DFT results

Within r²SCAN+D3(BJ), the neutral S vacancy (VS) (site 3 of 4) in NbW2MoS8 [Imm2] (calculated in a cell of 24 atoms) is found to have an average outward breathing displacement of the defect's nearest neighbours of -0.033 Å and a max. displacement of host atoms of 0.039 Å. A neutral Sb vacancy in Sr2SbBr [R-3m] (28-atom cell) was studied in r²SCAN, where its average outward breathing displacement of the defect's nearest neighbours equals -0.020 Å and its max. displacement of host atoms equals 0.057 Å.